Br₂NbSSe, freestanding sheet; DFT-PBEsol; CBM depth below vacuum 3.79 eV
CoCu₅Sn₂ (Pmm2), at 10 GPa; PET-MAD-S 1.6 (machine-learned potential); atomic volume 12.7 A^3/atom
CdPbS₂ (Cm); r²SCAN+rVV10; shortest Pb–neighbor distance in the first coordination shell 2.840 angstrom; first-shell Pb bond distance (max.) 2.896 angstrom
GaMgO₄Sc (R3m), +3% biaxial strain in the (0001) plane; DFT-PBEsol; calculated band gap 3.03 eV
GdO₃Y (P3m1), -2% uniaxial strain along [1-100]; DFT-PBEsol; total magnetic moment per atom 1.40 μB per atom
O₅VW (I4mm), on the lattice of ZrWO5; DFT-PBEsol; electronic density of states near the Fermi level (within about 0.2 eV) 0.419 states/eV per atom
Co3NiSi4 (R3), on the lattice of Co3PtSi4; DFT-PBEsol; mean nearest-neighbour distance 2.344 angstrom; mean Ni-site bond distance (CN = 13) 2.581 angstrom
PS₄Sc (I4̄); DFT-PBEsol; atomic volume 22.0 A^3/atom
In₂SSe, freestanding sheet, -1.2% biaxial strain in its plane; HSE06@PBE; calculated lowest direct band-gap energy E_dir 2.672 eV
AlNb₄Te₈ (F4̄3m), +3% biaxial strain in the (111) plane; optB88-vdW; electronic density of states near the Fermi level (within about 0.4 eV) 0.590 states/eV per atom; E_strain 11.69 meV per atom; ⟨σ_∥⟩ (tension positive) 2.631 GPa
OSSn (P2₁3); HSE06@PBE; calculated band gap 0.84 eV
MoSe₂Te₆W₃ (Pm); optB88-vdW; electronic density of states near the Fermi level (within about 0.4 eV) 0.286 states/eV per atom
AsIn₆P₅ (Cm); DFT-PBE; atomic volume 27.3 A^3/atom
Al₆As₆GaN (Imm2); PET-OMAD-S+D3(BJ) (machine-learned potential); atomic volume 19.9 A^3/atom
Ga7AlP8 (P-4m2); rSCAN (remark: doubtful: it includes the strain energy of another functional's geometry); E_form -0.55 eV atom⁻¹
TaWSSe3 (P3m1); PBE+D3(BJ); E_form -0.77 eV atom⁻¹